DFT results

compound; space group; case; method; remark; result
Cl adatom on clean Au(111); -; 0.86 adsorbates per nm²; rev-vdW-DF2; "the same calculation in r2SCAN+rVV10 missed its lab check; the real surface's reconstruction is left out"; "adsorption energy, defined as E(adsorbate/surface) − E(surface) − E(free adsorbate) -2.57 eV; adsorption energy relative to ½ Cl2 -1.15 eV"
surface reaction CH3CH2CHC_ads → CH2CH2CHC_ads + H_ads on single-crystal Ru(0001); -; -; harmonic transition-state theory on rev-vdW-DF2; this method missed its lab check on barriers; "lg(k_fwd/s⁻¹) at 200 °C 6.8; lg(k_fwd/s⁻¹) at 300 °C 7.8; lg(k_fwd/s⁻¹) at 400 °C 8.5; log10 of the reverse rate coefficient in s⁻¹ per surface site at 300 °C, for unit coverages of the reacting species 6.4"
zinc-blende SiGe; F-43m; vanadium (V, which isn't a vacancy) on Si's site, an ordered alloy, in its lowest form at each charge; r2SCAN; not checked against measurements; "relaxation volume at charge -1, Fermi level at the top of the valence band 6.2 Å^3; trace of the relaxation volume tensor for q = -1, EF at the CBM 9.1 Å^3; dE_f/dε_∥ ((001) biaxial strain, tension positive, charge state -1, EF = E_VBM) -43 meV/%; formation energy change per unit tensile strain under [110] uniaxial stress, q = -1, EF at the valence band maximum -21 meV/%"
fully H-covered Si(111) surface (one terminal H per first-layer Si); -; band of the symmetric Mo-O stretch of O bonded to Mo (one mode per cell) at the reacting site after the step Si-H* + MoO2Cl2 → Si-MoO2Cl* + HCl, supercell cross-section 1.2 nm²; rev-vdW-DF2; the product may have lower forms; harmonic wavenumber 975 cm⁻¹
4H-SiC; P6_3mc, no. 186; Rh at an interstitial site (Rh_i), lowest formation energy configuration for each q; HSE06; not checked against measurements; "CTL (0/-1) referenced to the valence band edge, cell volume changed hydrostatically by -1.5% 1.627 eV; CTL (0/-1) referenced to the valence band edge, cell volume changed hydrostatically by +1.5% 1.671 eV; thermodynamic transition level ε(0/-1) relative to the valence band maximum under -2% biaxial strain in the (001) plane 1.370 eV; thermodynamic transition level ε(0/-1) relative to the valence band maximum under +2% biaxial strain in the (001) plane 1.666 eV; defect level E(0/-1) − Ev in the most stable orientation, uniaxially stressed along [100] to -1% strain 1.592 eV; defect level E(0/-1) − Ev in the most stable orientation, uniaxially stressed along [100] to +1% strain 1.657 eV"
an O vacancy in a stack of amorphous Al2O3 between W(110) electrodes; -; 1.4 Å from the electrode's outer plane at interface 1, at a site bonded to 1 Al + 3 W, 8.8×10¹³ per cm²; r2SCAN; "one site in one model; unstable Bader basins"; electron transfer to the electrode from the defect (QTAIM/Bader), number of electrons 0.96
complex formation in water (C3H5O3⁻ + [Al(H2O)6]³⁺ ⇌ [Al(C3H5O3)(H2O)4]²⁺ + 2 H2O); -; ligand, in any protonation state: L-lactate; ωB97M-V/SMD//B3LYP-D4 with 12 explicit outer waters plus a DLPNO-CCSD(T) correction found without them; "the same calculation in ωB97M-V/SMD missed its lab check; the method's mean absolute error on like measurements is 2.3 log units"; log K for binding at 25 °C 6.6
structurally rearranged OH-functionalized amorphous InGaZnO4 that has adsorbed 0.9 HCl molecules per square nanometer; -; reaction HCl(g) → HCl(surface, split or whole), 1.16 nm^2 surface supercell; RPBE//r2SCAN+rVV10; "not checked against measurements; a rebuilt layer, which a real surface needn't reach; one patch of a glass that a learned potential made"; average reaction energy from zero to this coverage -1.35 eV
ZrO2(-111) (monoclinic, hydroxylated, 4.5 bridging OH/nm²); -; cell's unreacted O-H bonds (1, held in place) around the step O-H* + HfCl4 → O-HfCl3* + HCl, supercell cross-section 1.3 nm²; PBEsol Born charges; "not checked against measurements; rough, from few k-points"; total IR int. of their str. modes (before step, out-of-plane E-field) 3 km/mol
wurtzite-type GaN containing Si at 18.8% of cation sites and charge-balancing cation vacancies at 6.25% of cation sites; -; unstressed single-domain crystal, disorder represented by a single Ga36Si9N48 quasirandom cell; r2SCAN; not checked against measurements; "C11 346 GPa; C12 121 GPa; C13 87 GPa; C33 372 GPa; C44 96 GPa"
reaction Ni(iPr-amd)2(g) + SiH3N(CH3)2(g) → NiSi(s) + 2 CH3CH(CH3)NCHCH3(g) + 2/3 CH2CCH2(g) + CH3NCH2(g) + 2 CH3CN(g) + 11/3 H2(g); -; iPr-amd: N,N'-diisopropylacetamidinate; RPBE//rev-vdW-DF2; this method missed its lab check, putting depositions too far uphill; "reaction energy (electronic) 2.39 eV; ΔG_rxn (200 °C, each gas at 1 bar) -3.91 eV; ΔG_rxn (300 °C, each gas at 1 bar) -5.01 eV; ΔG_rxn (400 °C, each gas at 1 bar) -6.12 eV"
Mo(100) slab with a single N-for-Mo substitution at 4.6 Å depth; -; optimized geometry has N off its nominal site; rev-vdW-DF2; this method missed its lab check on pure metals; substitution energy E_sub with NH3 gas minus 3/2 H2 as the N reservoir and solid Mo as the Mo reservoir 2.24 eV
β-Si3N4(0001) with 6.0 NH2 and 6.0 NH per nm²; -; band of the symmetric N-H stretch of weakly hydrogen-bonded NH2 bonded to Si (3 modes per cell) at the reacting site before the step N-H* + HfCp(NMe2)3 → N-Hf(C5H5)(NMe2)2* + HNMe2, 1.5 nm² cell; PBEsol; "not checked against measurements; rough, from few k-points"; integrated IR absorption intensity per cell, summed over both in-plane polarisations 760 km/mol
Co adatom on freestanding perfect graphene, biaxially stretched by 2%; -; -; rev-vdW-DF2 on r2SCAN+rVV10 geometries; the same calculation in r2SCAN+rVV10 missed its lab check; "binding energy at the most stable site, relative to the free atom (positive = bound) 1.12 eV; ETS (through-sheet penetration, free atom = 0) 5.26 eV"
gas-phase reaction SrF2 → SrF + F; -; -; PBE0-D3(BJ); not checked against measurements; "BDE at 298 K 555.2 kJ/mol; reaction entropy change at 298 K, 1 bar 113 J/(mol K)"
CO/graphene (freestanding); -; 0.77 intact molecules per nm²; rev-vdW-DF2//r2SCAN+rVV10; -; adsorption energy, defined as E(adsorbate/surface) − E(surface) − E(free adsorbate) -0.12 eV
a-InGaZnO (In:Ga:Zn = 1:2:1); -; "Ga atom (neighbours O at 1.84, 1.87, 2.02 and 2.08 Å; H at 1.60 Å; nearest metal Ga at 3.08 Å; 1.6 Å from the defect) at interstitial H (charge -1; as H on metal; nearest metals Ga at 1.6 Å, Ga at 2.4 Å, Ga at 2.7 Å, Ga at 2.8 Å and Zn at 3.4 Å)"; HSE06 ΔSCF on r2SCAN geometries; "not checked against measurements; a learned potential made the glass; usually not the lowest form at this charge; without the cell's charged background, about 0.2 eV higher per unit of positive charge"; ΔEB(Ga 2p) with respect to the pristine-film Ga average -0.56 eV
polar orthorhombic (Pca21) Hf0.5Zr0.5O2 with Mn on 9.38% of the cation sites and compensating vacancies on 4.69% of the O sites; -; stress-free, one quasi-random Zr15Hf14Mn3O61 cell; PBEsol; not checked against measurements; "a lattice parameter 5.207 Å; lattice constant b 5.040 Å; unit-cell edge c 5.068 Å"
a free-standing (001) film of 6 cation layers cut from polar orthorhombic (Pca21) HfO2; -; polar axis c, 1×2 cell, with 2 × (OH⁻ added on the positive face and H⁺ added on the negative face), doped with 1 Ta for Hf and 1 N for O per 52 Å² cell, dopants in the outermost cation layer at the polarization's negative face; LDA on r2SCAN+rVV10 geometries; "not checked against measurements; includes a lasting rearrangement of the host"; solution energy (taking up monoclinic TaON and giving off monoclinic HfO2) -0.488 eV per Ta
amorphous indium-gallium oxide (2:1 In:Ga); -; "O atom (bonded to 3 In and 1 Ga; 3.61 Å from the defect) at an O vacancy (charge +2; the missing O was bonded to 2 In and 1 Ga; nearest metals Ga at 1.8 Å, In at 2.5 Å, In at 2.6 Å, In at 2.9 Å and In at 3.4 Å)"; LAK on r2SCAN geometries; "such values missed their lab check; a learned potential made the glass; includes a lasting rearrangement of the glass"; electric quadrupole coupling constant C_Q of the O-17 nucleus -2.62 MHz
gas-phase reaction SiCl3(CH2CH2CH3) + Si(NH2)3 → SiCl2(CH2CH2CH3) + SiCl(NH2)3; -; "second reactant: a molecular model of a K centre, which is a threefold Si with an unpaired electron; surface modeled: silicon nitride"; r2SCAN-D4//ωB97X-D3(BJ); not checked against measurements; enthalpy of activation at 298 K (doublet pathway, from separated reactants) 25.1 kJ/mol
Ru_ad on free-standing ML 2H-MoSe2; -; -; HSE06; "the same atoms are lower as another defect; such sites, shapes and spins missed their lab check"; "overall spin moment when the charge is +1 3 μB; separation between the Ru atom and its closest neighbour, Se, for q = +1 2.48 Å; elevation of the ruthenium atom above the sheet's outer plane of atoms with charge +1 1.51 Å; q_Bader(Ru), charge state +1 0.47 e; overall spin moment when the charge is 0 2 μB; separation between the Ru atom and its closest neighbour, Se, for q = 0 2.37 Å"
slab of Ge(111) whose top-layer atoms are each capped with one H; -; etch step (*Ge)GeHCl2 + HF(g) → *GeH + GeHCl2F(g) (HF breaking the last Ge-Ge back bond), supercell cross-section 1.25 nm²; r2SCAN+rVV10; its k-points omit Γ, so the gap may be too wide; "calculated band gap of the thin slab before the reaction step, including surface states 1.49 eV; calculated transition-state bandgap of the thin slab with surface states 1.48 eV; calculated thin-slab band gap including surface states after the reaction step and removal of any gaseous product 1.49 eV"
the aqueous conversion of [WO2(HPO4)(OH)(H2O)2]⁻ (octahedral, singlet, ligand bound by 1 phosphoryl O, protonated at phosphoryl O) to [WO2(HPO4)(OH)(H2O)]⁻ (octahedral, singlet, ligand bound by 2 phosphoryl O, protonated at phosphoryl O); -; "balanced by liquid water; ligand, in any protonation state: phosphate"; ωB97M-V/SMD//B3LYP-D4 with 12 explicit outer waters and a learned potential's vibrations; "not checked against measurements; unsure by about 10 kJ/mol"; ΔG° at 25 °C 6.0 kJ/mol